Simulation summary

| formula | space group | system | theory | remark | result |
|---|---|---|---|---|---|
| tantalum molybdenum rhenium sulfide TaMo2ReS8 | Pmm2, No. 25 | (010) in-plane biaxial strain of +2% | DFT (LDA) | doubtful | electron effective mass m* 1.03 m₀ |
| BaB2ZrO6 | R-3 | -2% biaxial strain in the (0001) plane | PET-OMAD-S+D3(BJ) (machine-learned potential) | - | E_strain 6.013 meV/atom; avg. in-plane stress (+ = tension) -3.622 GPa |